Computed values

Calculations on a regular Si-Si bond near the interface of nitrided SiO2 on Si(001) (1.2 Å into the Si from interface 1) with HSE06 (remark: one site in one model; shallow levels aren't counted) yield a stable charge state throughout the Si band gap of 0.00 e.
Calculations on oxygen vacancy near the HfO₂/Si(001) interface (amorphous HfO₂ side, 0.3 Å from Si/HfO₂ interface 1 at the upper Si(001) face, site with 1 Hf and 2 Si as bonded neighbors) with HSE06 (remark: one site in one model; shallow levels aren't counted; the defect moves or rebonds away from this site; a nearby site is lower) yield a stable charge state throughout the Si band gap of 0.00 e.
Calculations on ordinary Si–Si bond in the vicinity of the Si(001)/Si₄O₅N₂ interface (distance from interface 1 into the Si: 1.0 Å) with HSE06 (remark: one site in one model; shallow levels aren't counted) yield a stable charge state throughout the Si band gap of 0.00 e.